Task: estimate the transition-state theory on RPBE with r2SCAN+rVV10's prefactor result for a single Zr adatom at an A step (with a square microfacet) of Os(0001) (remark: the same calculation in r2SCAN+rVV10 missed its lab check on barriers).
Answer: single-path rate of terrace migration by hopping at 25 °C 1.6e+06 s⁻¹, single-path rate of terrace migration by hopping at 100 °C 2.9e+07 s⁻¹, single-path rate of terrace migration by hopping at 250 °C 7.5e+08 s⁻¹ and single-path rate of terrace migration by hopping at 400 °C 4.6e+09 s⁻¹

Task: estimate the transition-state theory on r2SCAN+rVV10 with PBEsol's prefactor result for a single Cr adatom at an A step (with a square microfacet) of Pd(111) (remark: this method missed its lab check on barriers; the slab's magnetism may be an artefact).
Answer: single-path rate of terrace migration by hopping at 25 °C 8.8e+10 s⁻¹

Task: estimate the transition-state theory on RPBE with PBEsol's prefactor result for an individual Sb adatom at the Hf(0001) B-step with triangular microfacets (remark: the same calculation in r2SCAN+rVV10 missed its lab check on barriers).
Answer: single-path rate of terrace migration by hopping at 25 °C 1.5e+10 s⁻¹ and single-path rate of terrace migration by hopping at 100 °C 3.8e+10 s⁻¹

Q: What does transition-state theory on RPBE with r2SCAN+rVV10's prefactor give for an individual Mg adatom at the Ir(111) B-step with triangular microfacets (remark: the same calculation in r2SCAN+rVV10 missed its lab check on barriers; only a scale, as the barrier is under 3 kT)?
A: The single-path rate of terrace migration by hopping at 250 °C is 2.1e+11 s⁻¹ and the single-path rate of terrace migration by hopping at 400 °C is 3.8e+11 s⁻¹.

Q: What does transition-state theory on PBEsol with r2SCAN+rVV10's prefactor give for a single In adatom at an A step (with a square microfacet) of Au(111) (remark: the same calculation in r2SCAN+rVV10 missed its lab check on barriers; only a scale, as the barrier is under 3 kT)?
A: The single-path rate of terrace migration by hopping at 25 °C is 5.4e+10 s⁻¹, the single-path rate of terrace migration by hopping at 100 °C is 9.7e+10 s⁻¹, the single-path rate of terrace migration by hopping at 250 °C is 1.9e+11 s⁻¹ and the single-path rate of terrace migration by hopping at 400 °C is 2.7e+11 s⁻¹.

Task: estimate the transition-state theory on r2SCAN+rVV10 result for a single Sb adatom at a close-packed step of Al(100) (remark: this method missed its lab check on barriers).
Answer: single-path rate of terrace migration by hopping at 25 °C 0.86 s⁻¹, single-path rate of terrace migration by hopping at 100 °C 260 s⁻¹, single-path rate of terrace migration by hopping at 250 °C 170000 s⁻¹ and single-path rate of terrace migration by hopping at 400 °C 6.4e+06 s⁻¹

Q: What does transition-state theory on PBEsol give for a single Ir adatom at an A step (with a square microfacet) of Pt(111) (remark: the same calculation in r2SCAN+rVV10 missed its lab check on barriers; functionals disagree on its spin)?
A: The single-path rate of terrace migration by hopping at 25 °C is 7.1e+08 s⁻¹, the single-path rate of terrace migration by hopping at 100 °C is 3.8e+09 s⁻¹, the single-path rate of terrace migration by hopping at 250 °C is 2.6e+10 s⁻¹ and the single-path rate of terrace migration by hopping at 400 °C is 7.6e+10 s⁻¹.